Relaxed structures from a DFT study of interstitial H near the interface of SiO2 on 4H-SiC(1-100)

They can include metastable forms and reference structures, such as a clean host or a free molecule. Learned potentials proposed many of the starting structures, and made any amorphous part.

A periodic cell (C80H5O69Si112, net moment 1 μB), relaxed in r2SCAN:
266
Lattice="12.3112 0 0 0 10.0772 0 -0.1149 0.7693 25.09" pbc="T T T"
C 4.611 7.193 0.148
Si 7.62 5.187 0.202
Si 4.53 5.282 0.181
C 1.479 7.199 0.213
H 3.037 10.045 0.175
Si 1.474 5.307 0.3
C 10.712 7.049 0.345
C 7.669 7.096 0.262
Si 10.73 5.168 0.378
Si 6.093 2.697 1.147
Si 3.019 2.795 1.123
C 6.07 4.578 1.063
C 9.142 4.556 1.145
Si 3.05 7.772 1.114
Si 6.122 7.763 1.136
Si 9.174 2.711 1.237
Si 12.286 2.67 1.165
C 12.292 4.555 1.171
C 3.024 4.689 1.183
Si 9.188 7.76 1.175
Si 12.262 7.777 1.151
C 3.038 9.641 1.198
C 6.158 9.655 1.183
C 9.193 9.664 1.186
C 12.227 9.657 1.189
Si 1.491 0.206 2.042
Si 4.581 0.213 2.034
C 1.519 2.1 2.033
C 4.542 2.11 2.007
Si 7.66 0.196 2.103
Si 10.719 0.197 2.103
C 7.627 2.093 2.08
C 10.734 2.095 2.077
Si 6.091 5.222 2.892
Si 9.164 5.226 2.928
Si 12.269 5.217 2.948
Si 3.03 5.261 2.948
C 3.035 7.15 2.913
C 6.106 7.12 2.912
C 9.176 7.122 2.943
C 12.262 7.117 2.923
Si 1.499 2.718 3.82
Si 4.555 2.717 3.804
Si 7.639 2.714 3.84
Si 10.729 2.716 3.841
C 1.495 4.608 3.843
C 4.565 4.606 3.814
C 7.63 4.602 3.812
C 10.715 4.604 3.821
Si 7.642 7.743 3.828
Si 10.724 7.743 3.829
Si 1.491 7.758 3.816
Si 4.571 7.76 3.81
C 1.485 9.646 3.822
C 4.577 9.65 3.816
C 7.655 9.632 3.858
C 10.723 9.632 3.858
Si 3.03 0.194 4.707
Si 6.108 0.195 4.717
Si 9.191 0.191 4.743
Si 12.266 0.194 4.727
C 3.028 2.09 4.705
C 6.097 2.089 4.698
C 9.188 2.089 4.725
C 12.268 2.092 4.715
Si 1.488 5.236 5.62
Si 4.569 5.234 5.593
Si 7.643 5.234 5.596
Si 10.722 5.235 5.602
C 1.491 7.131 5.605
C 4.571 7.131 5.592
C 7.651 7.126 5.603
C 10.728 7.126 5.607
Si 3.025 2.713 6.479
Si 6.107 2.711 6.467
Si 9.194 2.713 6.5
Si 12.26 2.715 6.491
C 3.033 4.603 6.502
C 6.102 4.599 6.472
C 9.189 4.603 6.489
C 12.252 4.605 6.503
Si 3.035 7.75 6.493
Si 6.114 7.752 6.484
Si 9.192 7.751 6.498
Si 12.262 7.751 6.504
C 3.027 9.639 6.487
C 6.114 9.639 6.489
C 9.198 9.639 6.512
C 12.264 9.639 6.503
C 4.571 2.085 7.335
C 1.479 2.087 7.366
C 7.648 2.087 7.361
C 10.735 2.095 7.405
Si 1.488 10.27 7.384
Si 4.571 10.266 7.363
Si 7.656 10.27 7.381
Si 10.735 10.273 7.406
Si 6.106 5.23 8.243
Si 3.036 5.229 8.291
Si 9.194 5.235 8.271
Si 12.246 5.233 8.289
C 3.042 7.124 8.28
C 6.128 7.123 8.254
C 9.197 7.128 8.276
C 12.257 7.126 8.292
Si 1.47 2.704 9.137
Si 4.577 2.71 9.089
Si 7.649 2.713 9.13
C 7.641 4.601 9.105
C 4.58 9.622 9.131
Si 10.737 2.719 9.196
C 1.472 4.594 9.159
C 4.592 4.599 9.175
C 10.713 4.611 9.219
Si 1.495 7.749 9.164
Si 4.605 7.737 9.152
Si 7.66 7.754 9.162
Si 10.716 7.755 9.194
C 1.484 9.636 9.165
C 7.666 9.639 9.155
C 10.742 9.643 9.186
C 3.036 2.052 9.921
C 6.095 2.075 9.966
C 9.181 2.083 10.03
Si 3.044 10.232 10.019
Si 6.114 10.268 10.005
C -0.03 2.104 10.121
Si -0.038 10.277 10.098
Si 9.202 10.278 10.06
Si 1.469 5.241 10.929
Si 7.635 5.239 10.853
C 1.503 7.132 10.942
C 4.651 7.118 10.938
C 7.668 7.137 10.947
Si 4.634 5.224 10.99
Si 10.707 5.262 11.028
C 10.699 7.156 11.004
Si 3.021 2.704 11.618
Si 6.055 2.679 11.719
Si 9.197 2.688 11.803
C 3.02 4.591 11.753
C 9.111 4.564 11.779
Si 3.096 7.701 11.784
Si -0.043 7.769 11.823
Si 6.161 7.804 11.844
C 3.059 9.572 11.803
C 6.125 9.677 11.773
Si -0.029 2.76 11.942
C 6.196 4.553 11.865
C 12.252 4.655 11.941
Si 9.163 7.82 11.889
C -0.032 9.632 11.898
C 9.209 9.697 11.853
C 4.503 2.092 12.59
C 7.591 2.117 12.639
C 1.6 2.054 12.66
C 10.72 2.092 12.73
Si 1.557 10.227 12.703
Si 4.578 10.279 12.661
Si 7.635 10.328 12.688
Si 10.749 10.296 12.811
O 8.692 4.945 13.152
O 3.269 6.927 13.237
O 12.229 7.111 13.326
Si 7.149 4.449 13.528
Si 2.979 5.335 13.461
O 6.37 7.496 13.474
O 8.962 7.563 13.522
Si 0.069 5.513 13.63
H 10.649 2.486 13.754
O 7.297 2.837 13.892
O 2.117 2.527 13.96
Si 3.763 2.775 14.125
H 4.613 9.824 14.065
O 1.552 5.248 14.206
O 1.719 9.732 14.238
O 7.596 9.717 14.204
O 4.002 4.403 14.326
Si 7.643 8.087 14.354
O 10.817 9.839 14.388
O 11.37 5.101 14.819
O 6.662 5.127 14.873
O 4.225 2.062 15.473
O 2.789 7.734 15.725
Si 1.761 8.997 15.675
O 7.642 7.802 15.948
Si 11.182 9.395 15.911
O 0.238 8.517 15.966
O 11.043 3.062 16.414
Si 11.335 4.657 16.374
Si 6.118 5.159 16.39
O 5.081 6.404 16.434
O 9.964 8.614 16.596
Si 3.997 7.526 16.8
O 2.284 10.078 16.778
O 11.478 0.581 16.861
Si 4.211 2.828 16.901
O 2.955 3.838 17.035
O 5.493 3.78 16.956
O 4.64 9.027 17.042
O 0.451 4.9 17.144
O 10.122 5.393 17.125
O 7.421 5.26 17.291
Si 8.52 8.31 17.256
Si 11.701 2.024 17.469
O 0.951 2.387 17.69
Si 3.619 10.141 17.713
Si 1.55 3.891 17.81
O 4.187 1.57 17.923
O 7.83 9.599 18.005
Si 8.798 5.497 18.051
O 3.272 7.109 18.196
O 8.697 7.111 18.368
O 11.046 2.223 18.928
O 8.871 4.345 19.204
O 3.291 9.578 19.199
O 1.88 4.277 19.342
Si 3.522 8 19.53
Si 8.136 10.163 19.529
O 9.729 9.805 19.595
O 7.949 1.734 19.801
O 5.07 7.758 19.912
O 12.116 8.314 20.075
Si 8.559 3.207 20.356
Si 11.311 2.209 20.53
O 2.412 7.567 20.603
O 7.192 9.272 20.555
Si 10.936 9.358 20.582
Si 1.27 4.37 20.834
O 11.648 0.689 20.997
O 0.195 3.178 21.016
O 0.544 5.823 20.955
Si 0.848 7.418 20.977
Si 6.21 8.031 21.029
O 9.923 2.779 21.134
O 6.973 6.627 21.283
O 7.709 4.076 21.466
O 10.123 8.587 21.723
O 2.473 4.154 21.932
Si 7.816 5.562 22.171
O 9.327 6.135 22.221
O 5.339 8.328 22.353
O 0.689 8.006 22.481
Si 10.411 7.277 22.647
O 2.954 9.051 23.161
Si 2.75 4.517 23.484
Si 1.428 8.847 23.638
Si 4.506 8.914 23.582
O 7.361 5.462 23.737
O 0.767 10.346 23.689
O 5.041 10.464 23.708
O 4.1 5.423 23.76
H 7.754 9.152 23.811
O 7.674 0.853 23.881
O 10.499 0.893 23.877
O 1.458 5.434 23.889
O 7.499 8.225 23.94
H 10.697 5.546 24.039
O 10.402 8.172 24.05
Si 6.179 1.107 24.581
Si 11.98 1.069 24.566
Si 9.097 1.224 24.62
O 2.853 3.271 24.565
O -0.106 2.688 24.769
O 5.981 2.715 24.758
O 9.061 2.842 24.821

A periodic cell (C80H5O69Si112, net moment 1 μB), relaxed in r2SCAN:
266
Lattice="12.3112 0 0 0 10.0772 0 -0.1149 0.7693 25.09" pbc="T T T"
Si 7.665 5.13 0.12
Si 4.523 5.286 0.183
C 1.465 7.191 0.224
C 4.551 7.188 0.151
H 2.978 10.069 0.173
Si 1.471 5.304 0.306
Si 10.746 5.13 0.369
C 10.764 7.019 0.353
C 6.093 4.609 1.028
Si 6.085 2.706 1.138
Si 3.007 2.8 1.128
C 9.15 4.532 1.134
Si 3.017 7.792 1.147
Si 9.209 7.769 1.121
Si 12.28 2.649 1.159
Si 9.175 2.69 1.225
C 12.3 4.534 1.177
C 3.023 4.69 1.186
Si 12.272 7.76 1.186
C 12.21 9.637 1.195
C 2.999 9.665 1.193
C 6.136 9.732 1.19
C 9.169 9.656 1.176
Si 5.651 7.981 1.406
Si 1.466 0.208 2.05
Si 4.541 0.231 2.048
C 1.508 2.097 2.037
C 4.529 2.137 2.01
Si 7.652 0.203 2.101
Si 10.703 0.185 2.097
C 7.622 2.097 2.072
C 10.728 2.08 2.074
Si 6.101 5.219 2.878
Si 9.161 5.215 2.908
C 3.01 7.143 2.933
C 6.117 7.103 2.949
C 9.175 7.115 2.894
C 12.265 7.107 2.946
Si 12.269 5.205 2.951
Si 3.022 5.26 2.954
Si 1.489 2.715 3.823
Si 4.548 2.726 3.805
Si 7.636 2.714 3.833
Si 10.722 2.709 3.836
C 1.492 4.601 3.848
C 4.569 4.613 3.807
C 7.63 4.6 3.804
C 10.708 4.598 3.814
Si 7.655 7.745 3.814
Si 10.718 7.736 3.818
Si 1.482 7.755 3.838
Si 4.548 7.78 3.808
C 1.474 9.645 3.83
C 4.561 9.67 3.834
C 7.646 9.632 3.852
C 10.711 9.624 3.854
Si 3.018 0.201 4.718
Si 6.099 0.201 4.72
Si 9.183 0.188 4.74
Si 12.254 0.19 4.728
C 3.019 2.094 4.707
C 6.094 2.094 4.694
C 9.182 2.085 4.721
C 12.258 2.087 4.715
Si 1.485 5.234 5.622
Si 4.567 5.242 5.588
Si 7.641 5.234 5.589
Si 10.716 5.231 5.596
C 1.486 7.128 5.619
C 4.562 7.137 5.598
C 7.653 7.126 5.591
C 10.719 7.122 5.599
Si 3.02 2.715 6.479
Si 6.104 2.714 6.464
Si 9.189 2.711 6.497
Si 12.254 2.713 6.49
C 3.033 4.604 6.5
C 6.101 4.602 6.468
C 9.185 4.6 6.485
C 12.247 4.603 6.501
Si 9.187 7.749 6.495
Si 12.254 7.748 6.504
Si 3.03 7.751 6.502
Si 6.111 7.753 6.476
C 3.019 9.64 6.494
C 6.111 9.64 6.489
C 9.192 9.637 6.51
C 12.256 9.636 6.504
C 4.568 2.085 7.332
C 1.474 2.087 7.366
C 7.644 2.086 7.359
C 10.729 2.094 7.404
Si 1.481 10.269 7.386
Si 4.567 10.266 7.362
Si 7.651 10.269 7.38
Si 10.729 10.272 7.405
Si 6.105 5.231 8.238
C 6.128 7.123 8.249
Si 3.036 5.229 8.288
Si 9.192 5.233 8.267
Si 12.243 5.231 8.286
C 3.04 7.123 8.285
C 9.194 7.126 8.273
C 12.252 7.124 8.292
Si 1.468 2.703 9.136
Si 4.576 2.709 9.087
Si 7.646 2.711 9.128
C 7.639 4.599 9.101
C 4.579 9.621 9.131
Si 10.734 2.717 9.194
C 1.472 4.593 9.155
C 4.592 4.599 9.172
C 10.711 4.609 9.215
Si 1.493 7.748 9.163
Si 4.605 7.737 9.15
Si 7.659 7.752 9.158
Si 10.713 7.753 9.192
C 1.481 9.635 9.166
C 7.664 9.637 9.153
C 10.739 9.642 9.186
C 3.034 2.052 9.92
C 6.093 2.073 9.965
C 9.179 2.082 10.028
Si 3.042 10.231 10.017
Si 6.113 10.266 10.004
C -0.032 2.102 10.12
Si -0.04 10.275 10.097
Si 9.2 10.276 10.057
Si 7.636 5.237 10.849
Si 1.471 5.239 10.923
C 1.503 7.13 10.941
C 4.652 7.116 10.937
C 7.669 7.135 10.944
Si 4.636 5.222 10.987
Si 10.708 5.26 11.023
C 10.7 7.153 11.001
Si 3.022 2.701 11.619
Si 6.055 2.677 11.718
Si 9.197 2.686 11.8
C 3.022 4.59 11.751
C 9.113 4.562 11.775
Si 3.098 7.7 11.783
Si -0.043 7.768 11.819
Si 6.162 7.802 11.842
C 3.061 9.571 11.802
C 6.126 9.676 11.772
C 9.209 9.695 11.85
Si -0.028 2.756 11.94
C 6.197 4.551 11.863
C -0.055 4.652 11.932
Si 9.164 7.818 11.883
C -0.03 9.63 11.897
C 4.504 2.09 12.592
C 7.591 2.114 12.637
C 1.601 2.05 12.663
C 10.721 2.089 12.728
Si 1.56 10.221 12.706
Si 4.58 10.277 12.66
Si 7.636 10.326 12.686
Si 10.751 10.293 12.805
O 8.695 4.942 13.148
O 3.272 6.93 13.239
O 12.231 7.109 13.322
Si 7.152 4.446 13.523
Si 2.985 5.336 13.458
O 6.374 7.493 13.472
O 8.967 7.559 13.516
Si 0.077 5.509 13.614
H 10.648 2.482 13.752
O 7.299 2.834 13.891
O 2.118 2.525 13.962
Si 3.764 2.775 14.127
H 4.615 9.822 14.065
O 1.557 5.248 14.2
O 1.732 9.714 14.238
O 7.6 9.714 14.202
O 4.005 4.403 14.325
Si 7.65 8.084 14.348
O 10.824 9.826 14.379
O 11.377 5.085 14.794
O 6.67 5.126 14.869
O 4.22 2.068 15.48
Si 1.774 8.985 15.68
O 2.805 7.724 15.763
O 7.659 7.796 15.941
Si 11.199 9.392 15.9
O 0.249 8.503 15.965
O 11.054 3.073 16.417
Si 11.354 4.665 16.354
Si 6.135 5.156 16.387
O 5.111 6.411 16.437
O 9.973 8.64 16.603
O 11.525 0.59 16.823
Si 4.03 7.528 16.823
O 2.293 10.076 16.778
Si 4.219 2.834 16.907
O 5.51 3.777 16.955
O 2.979 3.863 17.054
O 0.468 4.916 17.123
O 10.144 5.43 17.079
O 4.657 9.037 17.061
Si 8.529 8.313 17.249
O 7.442 5.25 17.285
Si 11.731 2.026 17.449
O 0.975 2.408 17.678
Si 3.622 10.144 17.72
Si 1.563 3.915 17.808
O 4.187 1.575 17.93
Si 8.831 5.502 18.017
O 7.81 9.591 17.993
O 3.359 7.097 18.238
O 8.712 7.11 18.357
O 11.077 2.19 18.91
O 8.951 4.323 19.14
O 3.278 9.58 19.204
O 1.865 4.313 19.343
Si 8.121 10.165 19.511
Si 3.486 8.008 19.573
O 9.711 9.789 19.568
O 7.965 1.742 19.764
O 4.982 7.8 20.134
O 11.955 8.214 20.135
Si 8.623 3.199 20.297
Si 11.35 2.173 20.508
O 2.294 7.555 20.539
O 7.174 9.293 20.55
Si 10.877 9.356 20.602
Si 1.263 4.357 20.841
O 11.671 0.65 20.968
O 0.241 3.117 21.006
O 0.47 5.77 20.996
Si 0.76 7.366 20.994
O 9.961 2.747 21.102
Si 6.237 8.057 21.119
O 7.045 6.656 21.276
O 7.814 4.114 21.394
O 9.993 8.793 21.809
O 2.476 4.165 21.932
Si 7.916 5.572 22.126
O 9.419 6.253 22.235
O 0.648 7.948 22.487
O 5.549 8.326 22.566
Si 9.654 7.725 22.924
O 2.944 8.96 23.112
Si 2.746 4.524 23.487
Si 1.4 8.796 23.625
Si 4.481 8.92 23.611
O 7.427 5.358 23.668
O 8.258 8.107 23.666
O 0.762 10.311 23.683
O 4.957 10.488 23.748
O 4.095 5.435 23.759
O 10.473 0.833 23.886
O 7.625 0.852 23.873
O 1.455 5.437 23.892
O 10.829 8.023 24.014
H 10.669 5.452 24.059
Si 11.965 1.028 24.563
Si 6.154 1.122 24.564
Si 9.053 1.192 24.598
O 2.846 3.279 24.567
O 5.955 2.734 24.746
O 12.19 2.649 24.768
O 9.062 2.814 24.81
C 7.827 7.782 25.002
H 6.842 8.256 25.048

A periodic cell (C80H5O69Si112, charge -1), relaxed in r2SCAN:
266
Lattice="12.3112 0 0 0 10.0772 0 -0.1149 0.7693 25.09" pbc="T T T"
Si 7.573 5.165 0.234
Si 4.484 5.268 0.21
C 1.43 7.171 0.224
C 4.553 7.177 0.192
H 2.984 10.011 0.186
Si 1.416 5.282 0.306
C 10.744 6.985 0.254
Si 9.081 7.904 0.29
Si 10.657 5.105 0.37
C 7.585 6.944 0.628
C 9.126 9.664 1.046
Si 2.969 2.773 1.127
C 6.013 4.544 1.071
Si 2.989 7.746 1.139
Si 12.234 2.636 1.165
Si 6.033 2.676 1.165
Si 9.13 2.703 1.232
C 9.092 4.533 1.184
C 12.241 4.522 1.173
C 2.971 4.665 1.193
Si 6.046 7.75 1.188
Si 12.203 7.731 1.19
C 2.983 9.615 1.211
C 6.098 9.639 1.175
C 12.172 9.612 1.177
H 7.929 6.749 1.651
Si 1.433 0.175 2.044
Si 4.529 0.19 2.042
C 1.47 2.071 2.036
C 4.484 2.086 2.025
Si 7.626 0.147 2.062
Si 10.64 0.133 2.057
C 10.681 2.045 2.066
C 7.584 2.055 2.064
Si 6.05 5.21 2.908
C 2.989 7.125 2.937
Si 2.985 5.238 2.961
Si 9.142 5.234 2.967
Si 12.225 5.187 2.954
C 6.034 7.112 2.97
C 12.23 7.085 2.953
C 9.166 7.047 3.079
Si 1.456 2.692 3.823
Si 4.511 2.695 3.814
Si 7.598 2.689 3.828
Si 10.69 2.68 3.832
C 4.521 4.582 3.826
C 7.584 4.568 3.82
C 10.692 4.556 3.834
Si 1.447 7.729 3.833
Si 4.523 7.738 3.843
Si 7.648 7.707 3.833
Si 10.657 7.697 3.831
C 1.44 9.619 3.828
C 4.53 9.629 3.827
C 7.623 9.607 3.838
C 10.673 9.6 3.837
C 1.456 4.58 3.853
Si 2.986 0.173 4.709
Si 6.078 0.168 4.704
Si 9.152 0.163 4.725
Si 12.213 0.163 4.713
C 2.983 2.067 4.717
C 6.057 2.062 4.698
C 9.148 2.062 4.723
C 12.228 2.059 4.718
Si 1.453 5.213 5.625
Si 4.533 5.215 5.601
Si 7.608 5.22 5.591
Si 10.693 5.219 5.599
C 1.461 7.108 5.627
C 4.528 7.111 5.624
C 7.604 7.109 5.634
C 10.718 7.107 5.643
Si 2.988 2.694 6.482
Si 6.074 2.692 6.462
Si 9.16 2.696 6.49
Si 12.225 2.694 6.487
C 2.999 4.582 6.514
C 6.068 4.58 6.481
C 9.157 4.584 6.491
C 12.222 4.582 6.513
Si 2.999 7.729 6.509
Si 6.081 7.732 6.497
Si 9.164 7.724 6.497
Si 12.231 7.729 6.52
C 2.992 9.62 6.496
C 6.082 9.62 6.49
C 9.165 9.618 6.508
C 12.229 9.619 6.504
C 4.538 2.067 7.339
C 1.444 2.069 7.373
C 7.616 2.068 7.36
C 10.701 2.076 7.406
Si 4.541 10.249 7.359
Si 7.626 10.25 7.373
Si 1.452 10.253 7.381
Si 10.7 10.254 7.398
Si 6.078 5.215 8.243
Si 3.008 5.213 8.295
Si 9.167 5.219 8.265
Si 12.221 5.216 8.289
C 3.014 7.108 8.299
C 6.097 7.107 8.274
C 9.17 7.112 8.289
C 12.236 7.109 8.315
Si 1.442 2.69 9.136
Si 4.55 2.695 9.087
Si 7.622 2.697 9.123
C 7.614 4.586 9.107
C 4.554 9.607 9.135
Si 10.709 2.705 9.19
C 1.447 4.579 9.167
C 4.566 4.584 9.184
C 10.688 4.596 9.221
Si 1.471 7.735 9.173
Si 4.579 7.723 9.162
Si 7.635 7.738 9.166
Si 10.691 7.739 9.197
C 1.456 9.622 9.17
C 7.639 9.623 9.157
C 10.716 9.629 9.189
C 3.008 2.04 9.924
C 6.07 2.061 9.966
C 9.155 2.068 10.029
Si 3.018 10.22 10.015
Si 6.089 10.254 10.002
C 12.254 2.093 10.126
Si 9.177 10.263 10.056
Si 12.246 10.266 10.095
Si 7.616 5.228 10.849
Si 1.449 5.231 10.927
Si 4.614 5.213 10.992
Si 10.687 5.251 11.021
C 1.485 7.122 10.953
C 4.63 7.107 10.956
C 7.647 7.126 10.961
C 10.679 7.145 11.015
Si 2.999 2.694 11.617
Si 6.037 2.67 11.713
Si 9.177 2.677 11.793
C 2.999 4.583 11.758
C 9.095 4.552 11.772
Si 3.075 7.692 11.793
Si 12.25 7.764 11.822
C 3.039 9.563 11.806
C 6.105 9.667 11.777
Si -0.049 2.752 11.942
C 6.179 4.543 11.869
C 12.234 4.648 11.942
Si 6.143 7.794 11.856
Si 9.144 7.808 11.896
C -0.052 9.626 11.901
C 9.189 9.686 11.857
C 4.485 2.084 12.585
C 7.572 2.109 12.635
C 1.583 2.046 12.669
C 10.698 2.085 12.729
Si 1.539 10.218 12.703
Si 4.559 10.272 12.657
Si 7.616 10.323 12.684
Si 10.732 10.291 12.808
O 8.685 4.935 13.146
O 3.243 6.925 13.255
O 12.228 7.116 13.33
Si 7.144 4.439 13.52
Si 2.962 5.329 13.46
O 6.357 7.502 13.494
O 8.948 7.563 13.537
Si 0.06 5.516 13.616
H 10.621 2.48 13.752
O 7.286 2.828 13.892
O 2.11 2.514 13.97
Si 3.756 2.773 14.116
H 4.591 9.824 14.066
O 1.536 5.233 14.209
O 1.714 9.716 14.238
O 7.583 9.727 14.208
O 3.996 4.402 14.319
Si 7.634 8.098 14.365
O 10.815 9.845 14.393
O 11.351 5.139 14.806
O 6.696 5.125 14.876
O 4.246 2.08 15.467
Si 1.764 9.008 15.685
O 2.791 7.744 15.78
Si 11.191 9.42 15.915
O 7.65 7.84 15.969
O 0.241 8.533 15.988
O 11.07 3.093 16.363
Si 11.341 4.691 16.354
Si 6.141 5.189 16.382
O 5.126 6.453 16.379
O 9.971 8.661 16.619
Si 4.056 7.569 16.795
O 2.292 10.112 16.765
O 11.504 0.617 16.851
Si 4.218 2.868 16.88
O 5.497 3.822 16.957
O 2.96 3.88 16.982
O 4.666 9.089 17.006
O 0.454 4.938 17.13
O 10.128 5.422 17.108
O 7.428 5.293 17.308
Si 8.529 8.351 17.276
Si 11.725 2.071 17.432
O 0.973 2.431 17.673
Si 3.632 10.185 17.69
Si 1.571 3.938 17.784
O 4.182 1.619 17.915
Si 8.817 5.532 18.049
O 7.845 9.631 18.049
O 3.458 7.128 18.236
O 8.719 7.142 18.375
O 11.054 2.323 18.875
O 8.92 4.379 19.194
O 3.314 9.615 19.174
O 1.944 4.336 19.302
O 9.816 9.868 19.537
Si 3.608 8.061 19.555
Si 8.213 10.217 19.558
O 8.019 1.791 19.828
O -0.078 8.367 19.926
O 5.124 7.932 20.068
Si 8.651 3.262 20.373
Si 11.095 9.436 20.445
Si 11.392 2.274 20.464
O 2.479 7.561 20.564
O 7.31 9.341 20.631
O 11.817 0.757 20.84
Si 1.321 4.442 20.794
O 0.549 5.872 20.869
Si 0.903 7.457 20.894
O 0.258 3.244 20.953
O 10.015 2.798 21.125
Si 6.308 8.127 21.15
O 7.068 6.703 21.29
O 7.89 4.188 21.499
O 10.371 8.719 21.648
O 2.494 4.221 21.913
Si 7.93 5.671 22.209
O 9.39 6.408 22.322
O 0.72 8.016 22.375
O 5.556 8.347 22.569
Si 9.886 7.865 22.871
O 2.942 8.955 23.151
Si 2.725 4.532 23.492
Si 1.381 8.788 23.623
Si 4.478 8.904 23.645
O 7.386 5.531 23.73
O 8.776 8.693 23.694
O 0.737 10.304 23.674
O 4.926 10.484 23.74
O 10.458 0.909 23.835
O 7.571 0.992 23.827
O 4.068 5.438 23.773
O 1.418 5.426 23.884
O 11.124 7.83 23.941
H 10.569 5.338 24.091
Si 9.021 1.304 24.53
Si 11.942 1.032 24.553
Si 6.109 1.123 24.571
O 2.814 3.273 24.558
O 12.186 2.645 24.77
O 5.865 2.725 24.769
O 9.047 2.914 24.776
